First-principles data

Compound, Space group, Case, Theory, Remark, Computed bandgap [eV], lab value
Rh5Cu, P4/mmm, -, HSE, -, 0.00, -
InAgNi2, P-3m1, "(10-10)-oriented surface, thickness t = 10.2 Å", DFT-LDA, -, 0.00, -
ScSb3Se4Te2, Pm, -, LC-ωPBE, -, 5.03, -
Te2P2S, C2/m, -, HSE06+D3(BJ), -, 0.60, -
MgPd2As, -, "(001) film, about 8 Å thick (on the ordered crystal's own axes), with Cd for the outermost Mg", HSE, -, 0.00, -
RbCsBr2F2, I4mm, -, GGA-PBEsol, -, 2.42, -
GdVO4 (gadolinium vanadate), I4_1/amd, -, HSE, -, 4.46, -
Fr2PoCl4Br2, I4/mmm, "(100)-oriented surface, thickness t = 7.7 Å", HSE, -, 4.15, -
Ca2CdI6, P-31m, -, HSE06+D3, -, 3.60, -
Cu2Au, I4/mmm, "(110)-oriented surface, thickness t = 10.8 Å", WC, -, 0.00, -
CuCoRu, -, "(10-10)-oriented film, t ≈ 9 Å, outermost Cu atoms replaced with Pd", HSE, -, 0.00, -
L21 InCu2Sm, -, -, BEEF-vdW, not the ground state, 0.00, -
AlLa2Si, P2_1/m, "(100)-oriented surface, thickness t = 11.7 Å", r2SCAN+SOC, -, 0.00, -
Zn2Sr, P6_3/mmc, "(11-20)-oriented surface, thickness t = 8.7 Å", GGA-PBEsol, -, 0.00, -
B11 AuTi, -, -, HISS, -, 0.00, -
GaLiK2P2, Ibam, -, GGA-PBEsol, -, 1.50, -
ScAu4, I4/m, "(001) surface, 6.0 Å film", GGA-PBEsol, -, 0.00, -
MgSn4Te5, I4/m, -, HSE, -, 0.39, -
NiAs-type niobium monosulfide, P6_3/mmc, "(10-10)-oriented surface, thickness t = 8.5 Å", HSE12s, -, 0.00, -
Al3GaP3As, -, "(11-20)-oriented film, ~10 Å thick, indexed on the ordered crystal's axes, outermost As replaced by N", HISS+SOC, -, 2.82, -
SnNi2BaSb, P4/nmm, "(100)-oriented surface, thickness t = 6.8 Å", HSE, -, 0.00, -
Mo6Ta2Ti, P-31m, -, BEEF-vdW, -, 0.00, -
CuAuPd4, P4/mmm, "(110)-oriented surface, thickness t = 11.7 Å", HSEsol, -, 0.00, -
NbCo, P21/m, -, r2SCAN+rVV10, -, 0.00, -
Ag4AuPd, C2/m, "(100)-oriented surface, thickness t = 8.5 Å", GGA-PBEsol, -, 0.00, -
CaF2 (calcium fluoride), Fm-3m, "(311)-oriented surface, thickness t = 4.9 Å", HSE, -, 6.95, bulk CaF2 (Fm-3m): band gap 12.5 eV
ZnCd2SeTe2, Cm, "(010)-oriented surface, thickness t = 6.6 Å", r²SCAN, -, 1.98, -
Zn4Pd2Y, P4_2/mnm, -, optB88-vdW, -, 0.00, -
Sr2OTe, Cmcm, "(010)-oriented surface, thickness t = 14.6 Å", r²SCAN, -, 1.27, -
Ru3VGe2, P4/mmm, -, r²SCAN, -, 0.00, -
RbPS3, Immm, "(110)-oriented surface, thickness t = 16.1 Å", TASK, -, 2.88, -
Ga3In, -, "(100)-oriented film, ~8 Å thick ({110} of the parent tetragonal lattice), outermost Ga replaced by Zn", HSE, -, 0.00, -